First-principles data

PBEsol gives ordered AlP<sub>0.8</sub>As<sub>0.2</sub> (space group I-4, tetragonal) (-1.2% axial strain in the [001] direction) a strain energy E<sub>s</sub> of 0.755 meV/atom and a uniaxial stress (+ tensile, − compressive) of -0.929 GPa. SevenNet-0 (machine-learned potential) predicts that BaPbSn2O6 (space group I-42m) (-1.5% biaxial strain in the (001) plane) has a strain energy E<sub>s</sub> of 5.253 meV/atom and a mean biaxial stress (tension positive) of -3.912 GPa. MACE-MPA-0 (machine-learned potential) gives LaBiAl<sub>2</sub>O<sub>6</sub> (space group R32, rhombohedral) (-1% (0001) biaxial strain) a strain energy E<sub>s</sub> of 2.918 meV/atom and a mean biaxial stress (tension positive) of -4.240 GPa. SevenNet-0 (machine-learned potential) predicts that Ge3Si (space group R3m) (+1.2% biaxial strain in the (11-20) plane) has a strain energy E<sub>s</sub> of 1.830 meV/atom and a mean biaxial stress (tension positive) of 1.069 GPa. rev-vdW-DF2 gives ordered TlCl<sub>0.5</sub>I<sub>0.5</sub> (space group Amm2, orthorhombic) (-2.4% (001) biaxial strain) a strain energy E<sub>s</sub> of 5.854 meV/atom and a mean biaxial stress (tension positive) of -1.058 GPa. PBE predicts that TiWO<sub>5</sub> (space group Pmn2<sub>1</sub>, orthorhombic) ([010]–[001] shear strain: +6.75%) has a strain energy E<sub>s</sub> of 10.38 meV/atom and a shearing stress (τ) of 3.611 GPa. MACE-MPA-0 (machine-learned potential) predicts that ordered InGa<sub>0.5</sub>Al<sub>0.5</sub>O<sub>3</sub> (space group P-6m2, hexagonal) ((0001)-plane biaxial strain: -4.5%, cell clamped out of plane) has a strain energy E<sub>s</sub> of 65.89 meV/atom and a mean biaxial stress (tension positive) of -22.68 GPa. PET-MAD-S 1.6 (machine-learned potential) gives InGa4Al3Sb8 (space group R3m) (+1.2% biaxial strain in the (10-10) plane) a strain energy E<sub>s</sub> of 2.680 meV/atom and a mean biaxial stress (tension positive) of 1.147 GPa. SevenNet-0 (machine-learned potential) gives Cd<sub>3</sub>Ga<sub>2</sub>SnO<sub>8</sub> (space group Cm, monoclinic) (-1.2% (001) biaxial strain) a strain energy E<sub>s</sub> of 1.942 meV/atom and a mean biaxial stress (tension positive) of -1.931 GPa. PBE+D3 gives MgS (space group P63mc) (+2.4% biaxial strain in the (0001) plane) a strain energy E<sub>s</sub> of 7.862 meV/atom and a mean biaxial stress (tension positive) of 2.195 GPa. PET-OMat-S (machine-learned potential) predicts that ordered InSe<sub>0.125</sub>S<sub>0.125</sub>Te<sub>0.75</sub> (space group Cmm2, orthorhombic) (+3% axial strain in the [010] direction) has a strain energy E<sub>s</sub> of 2.240 meV/atom and a uniaxial stress (+ tensile, − compressive) of 0.709 GPa. PET-OMat-S (machine-learned potential) predicts that Li<sub>2</sub>La<sub>2</sub>Ti<sub>3</sub>O<sub>10</sub> (space group I4/mmm, tetragonal) (+1% (110) biaxial strain) has a strain energy E<sub>s</sub> of 1.695 meV/atom and a mean biaxial stress (tension positive) of 2.255 GPa. SevenNet-0 (machine-learned potential) gives Ca<sub>2</sub>RuO<sub>4</sub> (space group Cmce, orthorhombic) (-0.75% axial strain in the [010] direction) a strain energy E<sub>s</sub> of 0.170 meV/atom and a uniaxial stress (+ tensile, − compressive) of -0.570 GPa. PET-MAD-S 1.6 (machine-learned potential) gives Ga<sub>2</sub>AlBP<sub>4</sub> (space group Pm, monoclinic) (-4.5% (001) biaxial strain) a strain energy E<sub>s</sub> of 52.34 meV/atom and a mean biaxial stress (tension positive) of -10.91 GPa. rVV10 predicts that SnGeSe2 (space group Pmc21) (-1.5% uniaxial strain along [100]) has a strain energy E<sub>s</sub> of 0.829 meV/atom and a uniaxial stress (+ tensile, − compressive) of -0.658 GPa. LDA predicts that a nanosheet of Ge<sub>2</sub>P<sub>2</sub>Te (isotropic in-plane strain of +1.2%) has a strain energy E<sub>s</sub> of 3.490 meV/atom and an average in-plane stress (tensile positive) of 1.940 N/m.